- Cu₂ScO₄ (C2/c): r²SCAN+U D_calc 5.66 g/cm^3, decomposition energy ΔE_d (compound minus competing phases) 33 meV/atom
- Ti₇V₂B₆C₅ (Cmmm): r²SCAN D_calc 4.91 g/cm^3, decomposition energy ΔE_d (compound minus competing phases) 38 meV/atom, cohesive energy of the solid 6.84 eV/atom, DOS at E_F 0.30 per eV per atom
- Ti₃N₂ (Fddd): r²SCAN D_calc 5.06 g/cm^3, decomposition energy ΔE_d (compound minus competing phases) 3 meV/atom, cohesive energy of the solid 6.39 eV/atom, DOS at E_F 0.49 per eV per atom
- Y₂ScN₃ (P3̄m1): r²SCAN D_calc 5.41 g/cm^3, decomposition energy ΔE_d (compound minus competing phases) 51 meV/atom, cohesive energy of the solid 6.42 eV/atom
- Cs₂K₂Mg₃F₁₀ (Cmce): r²SCAN+rVV10 D_calc 3.71 g/cm^3, decomposition energy ΔE_d (compound minus competing phases) 48 meV/atom, cohesive energy of the solid 4.53 eV/atom
- rock-salt ErSb (Fm3̄m): r²SCAN+rVV10 D_calc 8.43 g/cm^3, decomposition energy ΔE_d (compound minus competing phases) -296 meV/atom, DOS at E_F 0.11 per eV per atom
- Cs3Ga2AlTe6 (C2/c): r²SCAN+rVV10 D_calc 4.63 g/cm^3, decomposition energy ΔE_d (compound minus competing phases) 21 meV/atom, cohesive energy of the solid 3.17 eV/atom
- Ag₂MgTe₂ (P3̄m1): r²SCAN+rVV10 D_calc 6.62 g/cm^3, decomposition energy ΔE_d (compound minus competing phases) 43 meV/atom, cohesive energy of the solid 3.03 eV/atom
- NaCaMgZrCo₃Si₃ (P4mm): r²SCAN+rVV10 D_calc 4.05 g/cm^3, decomposition energy ΔE_d (compound minus competing phases) 32 meV/atom, cohesive energy of the solid 4.57 eV/atom, DOS at E_F 0.47 per eV per atom
- RbSc₄Zr₂B₁₀O₂ (P6̄m2): r²SCAN D_calc 4.65 g/cm^3, decomposition energy ΔE_d (compound minus competing phases) 53 meV/atom, cohesive energy of the solid 6.39 eV/atom, DOS at E_F 0.14 per eV per atom
- Hf₇TiO₁₆ (P1̄): r²SCAN D_calc 9.49 g/cm^3, decomposition energy ΔE_d (compound minus competing phases) 16 meV/atom, cohesive energy of the solid 7.67 eV/atom
- Ge2NbOF7 (P21): r²SCAN+rVV10 D_calc 4.03 g/cm^3, decomposition energy ΔE_d (compound minus competing phases) 3 meV/atom, cohesive energy of the solid 4.88 eV/atom
- CsHf₅Nb₃Zn₂Bi₄ (Pmm2): r²SCAN+rVV10 D_calc 9.67 g/cm^3, cohesive energy of the solid 4.69 eV/atom, DOS at E_F 0.495 per eV per atom
- Hf5B6 (Cmmm): r²SCAN D_calc 11.97 g/cm^3, decomposition energy ΔE_d (compound minus competing phases) 17 meV/atom, cohesive energy of the solid 7.13 eV/atom, DOS at E_F 0.31 per eV per atom
- Nb₁₁ReSi₂₄ (C222): r²SCAN D_calc 6.03 g/cm^3, decomposition energy ΔE_d (compound minus competing phases) 12 meV/atom, cohesive energy of the solid 5.80 eV/atom, DOS at E_F 0.33 per eV per atom
- Ca₁₂Gd₅ZrTiTa₅O₃₆ (P1̄): r²SCAN D_calc 6.10 g/cm^3, decomposition energy ΔE_d (compound minus competing phases) 28 meV/atom, cohesive energy of the solid 6.70 eV/atom